{"formula": "Ge1 Li2 Ni3", "sg": "No. 166", "xc": "r²SCAN", "density [g/cm³]": 5.76, "energy above competing phases [meV/atom]": 19, "cohesive energy [eV/atom]": 3.72, "states at Fermi level [per eV per atom]": 0.44}
{"formula": "Bi4 Hg3 Sr3", "sg": "No. 220", "xc": "r2SCAN+rVV10", "volume [Å³ per atom]": 31.0}
{"formula": "Au2 In3 Sb1", "sg": "No. 65", "xc": "r²SCAN", "density [g/cm³]": 9.76, "energy above competing phases [meV/atom]": 60, "cohesive energy [eV/atom]": 2.96, "states at Fermi level [per eV per atom]": 0.29}
{"formula": "F6 Li4 Zn1", "sg": "No. 5", "case": "compare: mixture", "xc": "LDA", "volume in LDA [Å³ per atom]": 8.72, "formation energy in LDA [eV per atom]": -2.968}
{"formula": "Lu1 O6 Sc3", "sg": "No. 15", "xc": "GGA-PBE", "density [g/cm³]": 5.08, "energy above competing phases [meV/atom]": 106, "cohesive energy [eV/atom]": 6.96}
{"formula": "Mn1 N2 Ti1", "sg": "No. 156", "xc": "LDA+U, by the generalised Bloch theorem", "period of the spin spiral, by the generalised Bloch theorem [Å]": 5.0}
{"formula": "B2 YMg", "xc": "GGA-PBE", "density [g/cm³]": 3.42, "energy above competing phases [meV/atom]": -24, "cohesive energy [eV/atom]": 2.95, "states at Fermi level [per eV per atom]": 1.42}
{"formula": "Cu1 Mn2 N1 Te1", "sg": "No. 123", "xc": "r²SCAN", "volume [Å³ per atom]": 14.9}
{"formula": "Cl2 Zr1", "sg": "No. 62", "xc": "HSE", "computed band gap [eV]": 1.02}
{"formula": "Ca1 O2", "sg": "No. 15", "case": "start: HSE06", "xc": "GW (G₀W₀@HSE06)", "computed band gap [eV]": 7.01}
{"formula": "Ge5 La3 Pt2", "sg": "No. 63", "xc": "r²SCAN", "formation energy [eV per atom]": -0.99}
{"formula": "B1 F4 Li1", "sg": "No. 82", "experiment": "B1 F4 Li1 (orthorhombic): density 1.967 g/cm³", "xc": "PBE0", "computed least direct gap [eV]": 11.03, "density [g/cm³]": 1.62, "energy above competing phases [meV/atom]": -93}
{"formula": "SrTiF6", "sg": "Fm-3m", "xc": "PBE0", "formation energy [eV per atom]": -3.85}
{"formula": "Ca12 Ni2 Pb3", "sg": "No. 139", "xc": "r²SCAN", "volume [Å³ per atom]": 30.8}
{"formula": "MAX-phase Cr2GaN", "xc": "r²SCAN", "volume [Å³ per atom]": 11.6}
{"formula": "As4 Cs2 W1 Zn2", "sg": "No. 132", "xc": "r2SCAN+rVV10", "shear modulus [GPa]": 22.9, "Young's modulus [GPa]": 56.3}
{"formula": "MnVO(PO4)", "sg": "C2/c", "xc": "r²SCAN", "density [g/cm³]": 3.98, "cohesive energy [eV/atom]": 5.62}
{"formula": "I2 Pb2 S1", "sg": "No. 115", "xc": "r2SCAN+rVV10", "net magnetic moment [μB per atom]": 0.00}
{"formula": "CuPdPtS3", "sg": "Imm2", "xc": "r²SCAN", "density [g/cm³]": 6.99, "energy above competing phases [meV/atom]": 22, "cohesive energy [eV/atom]": 4.17, "states at Fermi level [per eV per atom]": 0.35}
{"formula": "C1 Th8", "sg": "No. 225", "xc": "r2SCAN+rVV10", "computed band gap [eV]": 0.00}
{"formula": "Cd1 Rh2 Sm2", "sg": "No. 127", "xc": "r²SCAN", "formation energy [eV per atom]": -0.69}
{"formula": "Au3 Cs3 Sb2", "sg": "No. 166", "case": "gap: HSE06, wavelength: 589, thickness: 500", "xc": "r2SCAN+rVV10 with independent particles and HSE06's gap, where absorption reaches 1 per μm", "remark": "by direct transitions alone, 0.17 eV above the indirect gap", "photon energy at which absorption reaches 1 per μm [eV]": 1.87}
{"formula": "Ag1 In2 S4 V1", "sg": "No. 70", "case": "spin polarization neglected", "xc": "r2SCAN+rVV10", "volume [Å³ per atom]": 24.8}
{"formula": "Ag1 Cs1 F6 Tl1", "sg": "No. 119", "xc": "r²SCAN", "computed band gap [eV]": 0.82}